TaWS4, sheet, +3.6% biaxial strain in its plane
functional: DFT (r2SCAN)
D(E) averaged from about 0.2 eV below to about 0.2 eV above EF: 0.312 states/eV per atom
E_strain: 41.22 meV atom⁻¹
mean in-plane 2D stress (positive = tensile): 5.576 N/m

SnAl7 in P4/mmm, tetragonal, lattice parameters set to GaAl7 values
functional: optB86b-vdW
D(E) averaged from about 0.2 eV below to about 0.2 eV above EF: 0.392 states/eV per atom

NbCrSi in P-62m
functional: DFT-PBE
D(E) averaged from about 0.2 eV below to about 0.2 eV above EF: 0.532 states/eV per atom

Zr2HfS6 in I4/mmm, tetragonal, under 6 GPa
functional: DFT (r2SCAN)
D(E) averaged from about 0.2 eV below to about 0.2 eV above EF: 0.083 states/eV per atom

Ru2PtNi in P4mm, tetragonal, +1.2% (001) biaxial strain
functional: DFT-PBEsol
D(E) averaged from about 0.2 eV below to about 0.2 eV above EF: 1.306 states/eV per atom
mean Fermi velocity ⟨vF⟩: 3.495 10⁵ m/s
E_strain: 5.412 meV atom⁻¹
mean in-plane stress σ∥ (positive = tensile): 4.921 GPa

Mo
functional: DFT-PBE
D(E) averaged from about 0.2 eV below to about 0.2 eV above EF: 0.639 states/eV per atom
mean Fermi velocity ⟨vF⟩: 7.759 10⁵ m/s

NiIn4 in I4/mmm
functional: PW91
D(E) averaged from about 0.2 eV below to about 0.2 eV above EF: 0.485 states/eV per atom

LaZrBr2 in R3m, rhombohedral, -0.5% (0001) biaxial strain
functional: DFT (LDA)
remark: doubtful: the average over energy may be far from the value at the Fermi level itself, and can even change the other way
D(E) averaged from about 0.2 eV below to about 0.2 eV above EF: 1.101 states/eV per atom

MnPdNi6 in P4/mmm, tetragonal
functional: DFT (LDA)
D(E) averaged from about 0.2 eV below to about 0.2 eV above EF: 1.643 states/eV per atom
electron spin polarization in an energy window around EF: -18.12 %
maximum site-projected spin moment: 2.664 Bohr magnetons

ordered Ga0.25Al0.75As in P2/m, monoclinic, -1% (100) biaxial strain
functional: DFT-PBE
D(E) averaged from about 0.2 eV below to about 0.2 eV above EF: 0.325 states/eV per atom
E_strain: 1.639 meV atom⁻¹
mean in-plane stress σ∥ (positive = tensile): -1.255 GPa

CeZn5 in P6/mmm, hexagonal
functional: DFT-PBE
remark: doubtful
D(E) averaged from about 0.2 eV below to about 0.2 eV above EF: 0.357 states/eV per atom
electron spin polarization in an energy window around EF: 8.20 %

HfPdSe4 in P2/m, +3% biaxial strain in the (100) plane, other dimensions held
functional: rev-vdW-DF2
remark: doubtful
D(E) averaged from about 0.2 eV below to about 0.2 eV above EF: 0.254 states/eV per atom

TaPtTe4 in P2/m, monoclinic
functional: DFT (LDA)
D(E) averaged from about 0.2 eV below to about 0.2 eV above EF: 0.618 states/eV per atom

Pb2HfRuO6 in C2/m, monoclinic
functional: LAK
D(E) averaged from about 0.2 eV below to about 0.2 eV above EF: 0.267 states/eV per atom
electron spin polarization in an energy window around EF: -100 %
maximum site-projected spin moment: 1.427 Bohr magnetons

ordered Ba0.5Sr0.5Bi3 in P4/mmm, tetragonal
functional: DFT-PBEsol
remark: doubtful
D(E) averaged from about 0.2 eV below to about 0.2 eV above EF: 0.538 states/eV per atom

PtPdSi2 in P21/m, monoclinic
functional: PW91
D(E) averaged from about 0.2 eV below to about 0.2 eV above EF: 0.237 states/eV per atom

Zr3Ag in Pm-3m, cubic
functional: revPBE
D(E) averaged from about 0.2 eV below to about 0.2 eV above EF: 1.406 states/eV per atom
mean Fermi velocity ⟨vF⟩: 2.613 10⁵ m/s

ordered Hf0.5Zr0.5N in P4/mmm, tetragonal, +3% (100) biaxial strain
functional: vdW-DF-C09
D(E) averaged from about 0.2 eV below to about 0.2 eV above EF: 0.302 states/eV per atom
mean Fermi velocity ⟨vF⟩: 10.20 10⁵ m/s

ZrSiH3 in Cmcm, orthorhombic
functional: DFT-PBEsol
D(E) averaged from about 0.2 eV below to about 0.2 eV above EF: 0.166 states/eV per atom

K3SbAs2Cl2 in Fmm2, orthorhombic, under 3 GPa
functional: PBE+D3(BJ)
remark: doubtful
D(E) averaged from about 0.2 eV below to about 0.2 eV above EF: 0.180 states/eV per atom

CeCuBi in F-43m, cubic
functional: DFT (r2SCAN)
remark: doubtful
D(E) averaged from about 0.2 eV below to about 0.2 eV above EF: 2.576 states/eV per atom
electron spin polarization in an energy window around EF: 74.10 %

TaSSe in R3m, rhombohedral
functional: optB88-vdW
D(E) averaged from about 0.2 eV below to about 0.2 eV above EF: 0.825 states/eV per atom
mean Fermi velocity ⟨vF⟩: 2.439 10⁵ m/s

θ-TaN in P-6m2, hexagonal
functional: DFT-PBEsol
D(E) averaged from about 0.2 eV below to about 0.2 eV above EF: 0.036 states/eV per atom
G_Hill: 256.1 GPa
aggregate Young's modulus Y (VRH): 622.6 GPa
second-order elastic constant C11: 673.6 GPa
second-order elastic constant C12: 218.8 GPa
second-order elastic constant C13: 161.9 GPa
experiment: TaN (hcp): Young's modulus 575.6 GPa

HfWC2 in Pmm2, orthorhombic, lattice parameters set to TaWC2 values
functional: DFT-PBEsol
D(E) averaged from about 0.2 eV below to about 0.2 eV above EF: 0.698 states/eV per atom
mean Fermi velocity ⟨vF⟩: 3.230 10⁵ m/s